{"formula": "CH₂C(CH)N* → CHC(CH)N* + H* on Co/Si-terminated CoSi₂(110)", "xc": "optB88-vdW//rev-vdW-DF2", "remark": "the same calculation in rev-vdW-DF2 missed its lab check", "activation energy (Ea) relative to the adsorbed reactant state [eV]": 0.66}
{"formula": "gaseous NiI2", "case": "name: nickel diiodide", "xc": "binary-encounter-Bethe (BEB) theory on Hartree-Fock orbitals with an ωB97M-V threshold", "remark": "not checked against measurements", "electron-impact total ionization cross section (TICS) at 10 eV [Å²]": 0.0168, "electron-impact total ionization cross section (TICS) at 12 eV [Å²]": 1.19}
{"formula": "HfO₂/SiO₂ (IL)/Si(110)", "case": "Hf atom (bonded to 6 O at 1.94 to 2.44 Å; 2.0 Å from the defect's centre; 3.4 Å into the amorphous HfO2 from the SiO2/HfO2 interface nearest the channel's upper face) at an O vacancy (charge +2; 3.5 Å into the amorphous HfO2 from the SiO2/HfO2 interface nearest the channel's upper face) in a stack", "xc": "r2SCAN ΔSCF on HSE06 geometries", "remark": "atoms' shifts narrowly missed their lab check; one small model of the interface; includes a wider rearrangement of the stack; atoms move off their sites; the defect has rebonded away from its first site; without the defect, a final state kept from drawing electrons into an empty level; a final state kept from drawing electrons into an empty level; the frozen core made Hf's shifts 21% too large in test molecules", "defect-induced shift in the Hf 4f binding energy of the same atom [eV]": 0.50}
{"formula": "amorphous Ga-Zn oxide (Ga:Zn = 5:1)", "case": "H that isn't a hydroxyl's at an O vacancy holding two H (charge +1; with a neutral H atom or a hole on O)", "xc": "r2SCAN meta-GGA", "remark": "not checked against measurements; a learned potential made the glass; such forms are almost never the stable ones; some sites aren't minima in HSE06", "mean ¹H Fermi contact hyperfine coupling across 6 sites [MHz]": 576, "lowest isotropic hyperfine constant of ¹H across 6 sites [MHz]": 6.0, "maximum isotropic hfc constant for ¹H (6 sites) [MHz]": 1272, "standard deviation (1σ) of the ¹H isotropic hyperfine coupling constant over 6 sites [MHz]": 513}
{"formula": "monoclinic (P21/c) HfO2 with Ca on 3.12% of the cation sites and Ta on 6.25% of the cation sites", "case": "stress-free, one quasi-random Hf29Ta2CaO64 cell", "xc": "r2SCAN+rVV10", "mean net Bader charge of Ta [e]": 3.04, "mean net Bader charge of Hf [e]": 2.72, "mean net Bader charge of Ca [e]": 1.57, "mean net Bader charge of O [e]": -1.35}
{"formula": "diamond-cubic germanium", "sg": "Fd3̄m, no. 227", "case": "C_Ge–S_Ge pair, at the measured lattice, charge 0, C3v symmetry, local vibrational mode: the highest of 2, 2-fold degenerate", "xc": "r2SCAN meta-GGA", "KE(defect C)/KE(mode)": 0.93, "mode KE fraction on one Ge at 1.95 Å from defect C (max. of 3 values)": 0.02, "kinetic energy fraction of the mode localized on the 2nd largest contributor of the 3 Ge neighbors at 1.95 Å from the defect C": 0.02, "3rd largest fractional contribution to the mode kinetic energy among the 3 Ge neighbors 1.95 Å away from the C of the defect": 0.02}
{"formula": "hydroxylated α-Al2O3(0001), with 15.3 bridging OH per nm²", "case": "reaction O-H* + SiMeCl3 → O-SiMeCl2* + HCl (first ligand exchange), 1.37 nm² cell", "xc": "RPBE//r2SCAN+rVV10", "remark": "r2SCAN+rVV10 missed its lab check on barriers", "activation energy, greatest rise from a minimum to a saddle point [eV]": 1.50, "E(TS) − E(separated reactants) [eV]": 1.67, "overall energy barrier including desorption (largest rise from any state to a subsequent one) [eV]": 1.67}
{"formula": "NH₂/OH/NH-terminated a-Si₂N₂O (1.7, 3.4 and 3.4 groups/nm², respectively)", "case": "etch step (*O)2Si(OH)2 + H2O(g) + H2O(g) → (*O)Si(OH)3 + *OH + H2O(g) (H2O breaking the Si-O back bond, with a second H2O as the proton's relay; once the site has reacted with 1 H2O), Si site, reactant r(Si-O) = 1.61, 1.62, 1.64, 1.65 Å, rupture of the 1.65 Å bond, A_cell = 1.18 nm²", "xc": "RPBE//r2SCAN+rVV10", "remark": "not checked against measurements; its edge-sharing tetrahedra may be unusually reactive; one patch of a glass that a learned potential made; one site of one small amorphous model; the reference surface relaxed to a lower form; the surface is metastable, as it has a lower form", "reaction energy ΔEr (free reactants → free products) [eV]": -0.59, "ΔE_rxn from isolated reactants to adsorbed products (before desorption) [eV]": -0.67}
{"formula": "splitting of the silicon–chlorine bond of Si(SiH₃)₃–Cl (a cluster mimicking silicon etched with a halogen) by OH⁻ in water", "case": "no additional explicit waters, 1 M etchant, direct pathway without adduct formation", "xc": "ωB97M-V/SMD//B3LYP-D4", "remark": "this method missed its lab check; no saddle was found, so a constrained structure stands in for it; with so few waters the separated reactants lie too high, so the etchant seems too reactive", "Gibbs energy at 25 °C of the activated complex (forming Si···O, breaking Si···Cl) minus that of the isolated reactants [kJ mol⁻¹]": 20.2}
{"formula": "polar Pca2₁ phase of HfO₂ with 6.25 cat.% Ag and compensating vacancies on 4.69% of O sites", "case": "zero stress, single Hf₃₀Ag₂O₆₁ SQS, single domain, axis 1 ∥ long axis, axis 3 ∥ P (fluorite reference)", "xc": "DFT-LDA", "remark": "not checked against measurements", "clamped-film piezoelectric coefficient d33,f along c [pm/V]": -1.33}
{"formula": "c-indium oxide", "case": "N_O–V_In pair, charge +1, spin 1/2, on the In site with 6 O at a mean 2.19 Å, about C1 symmetry, nucleus: In with 5 O at 2.08 to 2.22 Å, 3.43 Å from the atom with the most spin", "xc": "r2SCAN on HSE06 geometries", "remark": "this charge is never the stable one; the isotropic part lacks core polarization", "A_iso(¹¹⁵In) [MHz]": 20.7, "¹¹⁵In dipolar hyperfine coupling T (A∥ = A_iso + 2T) [MHz]": 1.33}
{"formula": "non-crystalline SiCN hydrogenated to 21 at.% H (cell formula Si₄₆N₃₂C₂₆H₂₈)", "case": "reaction Si-C + H2 → Si-H + H-C of one molecule with one Si-C bond, scission of a representative 1.9 Å bond, with 3 N and 1 C around the attacked silicon and 1 H and 3 Si around the leaving carbon, whose other bonds lie 87°, 123° and 136° from it", "xc": "rev-vdW-DF2 on r2SCAN+rVV10 geometries", "remark": "barely checked against measurements; the glass is a bond-switching model; other bonds change too; this glass's gap and easiest reactions may be those of defects; probably about 0.2 eV too low, to judge by coupled cluster on molecules", "E(TS) − E(free molecule) − E(empty glass) [eV]": 2.94, "activation energy Ea from the lowest-energy pre-reaction state at the bond [eV]": 2.77}
{"formula": "gas-phase dissociative ionization e⁻ + AlCl2(OtBu) → AlCl(OtBu) + Cl⁺ + 2 e⁻", "xc": "CCSD(T)//ωB97X-D3(BJ)", "remark": "not checked against measurements", "reaction threshold energy from thermochemistry at 0 K [eV]": 17.95}
{"formula": "reaction AlCl₃* → AlCl₂* + Cl* on Al/Sc-terminated Al₃Sc(111) precovered with 3.0 (Cp) per nm²", "case": "2.03 nm² surface supercell", "xc": "harmonic transition-state theory on optB88-vdW//rev-vdW-DF2", "remark": "the same calculation in rev-vdW-DF2 missed its lab check on clean surfaces' barriers; the saddle has no imaginary mode on a rigid slab; the surface itself rearranges; may include a further rebuilding of the surface; may be too fast, as any rise to the separated fragments isn't counted", "log10 of the reactive sticking probability at 300 °C, assuming no blocking by the layer": 0.0}
{"formula": "wurtzite aluminum nitride", "sg": "P6₃mc, no. 186", "case": "Hf_Al–Zr_Al pair, defect charge 0, total spin 1, approximate point group Cs", "xc": "r2SCAN on HSE06 geometries", "remark": "the ground state is unsure", "sum of Al atomic spin populations [electrons]": 0.27, "sum of Hf atomic spin populations [electrons]": 0.47, "sum of N atomic spin populations [electrons]": 0.51, "sum of Zr atomic spin populations [electrons]": 0.75}
{"formula": "substitutional C on the N site near the interface of Al₂O₃ on GaN(0001)", "case": "1.5 Å deep in GaN, interface 1, Ga-face (0001) GaN/Al₂O₃", "xc": "HSE06 hybrid DFT", "remark": "one site in one model; a metastable level; includes a wider rearrangement of the stack; its depth differs with its charge; this method missed its lab check", "Fermi level position above the GaN VBM where the stable charge state changes between +3 and +2 [eV]": 0.99}